Calculated properties

1. PTa$_2$ (space group I4/mcm, No. 140): PET-MAD-S 1.6 (machine-learned potential) elastic stiffness constant C$_{44}$ 97.14 GPa, polycrystalline Poisson's ratio ν (Hill average) 0.278, longitudinal sound speed in the polycrystalline material 4.816 km s⁻¹, transverse elastic wave velocity in the polycrystal 2.669 km s⁻¹, Debye temperature from elastic constants 356.8 K